Within r2SCAN+rVV10, KSmSe₄ [#125] is found to have a mean electron effective mass of 0.51 m_e.

Ba₃Ga₂HfO₈ [#164] was studied in r2SCAN shifted to the HSE06 gap, where its refractive index at long wavelengths equals 1.90, its electronic permittivity equals 3.61, its refractive index at 589 nm equals 1.93, its birefringence at long wavelengths equals 0.067, its birefringence at 589 nm equals 0.071 and its Abbe number equals 42.

Li₆Au₅Cd [#71] was studied in r2SCAN meta-GGA, where its mean Bader charge (Li) equals 0.86 e, its mean Bader charge (Au) equals -1.01 e and its mean Bader charge (Cd) equals -0.10 e.

Hg₂UCl₅ [#139] was studied in r2SCAN+rVV10, where its net magnetic moment equals 0.2 μB/atom.

Within r2SCAN meta-GGA, Cr₅Rh [#65] is found to have a wavelength (dip in reflectance) of 400 nm and a reflectance (dip in reflectance) of 49 %.

Y₅Ni [#12] was studied in r2SCAN meta-GGA, where its mean Bader charge (Y) equals 0.48 e and its mean Bader charge (Ni) equals -2.41 e.

Hg₂CdTe₂S [#36] was studied in r2SCAN+rVV10, where its electron density of states mass equals 0.031 m_e, its effective density of conduction states at 300 K equals 1.4e+17 per cm³, its distance to the next conduction band equals 1.05 eV, its hole mass equals 0.76 m_e, its hole density of states mass equals 0.99 m_e and its effective density of valence states at 300 K equals 2.5e+19 per cm³.

Within r2SCAN meta-GGA, Zr2Ir5Al [Pbam] is found to have an interband ε2 (3 eV) of 26 and an interband ε2 (5 eV) of 13.